## uncovered Pd(111) surface, reaction ZnEt2 → ZnEt* + Et* (dissociative adsorption), surface supercell of 1.05 nm²
RPBE//r²SCAN+rVV10 results
remark: not checked against measurements; its electronic state is in doubt
energy of reaction, from isolated reactants to product: -0.89 eV
ΔE$_{rxn}$ from the separated reactants to the product, at the most favourable site found: -1.05 eV

## glassy SnO$_{2}$, reaction Sn-O + H2O → Sn-OH + H-O of one molecule with one Sn-O bond, local geometry of one bond selected for a low transition state: length 2.05 Å, Sn–O–Sn angles involving it 106° and 126°, 5 O nearest neighbours at the attacked Sn, 3 Sn at the leaving O
PBE0-D3(BJ) on r²SCAN+rVV10 geometries results
remark: barely checked against measurements; a learned potential made the glass; other bonds change too; probably about 0.2 eV too low, to judge by coupled cluster on molecules; the search is unsure in glasses with a metal; the attacked bond doesn't fully break
ΔE‡ (relative to the separated gas molecule and glass): -0.78 eV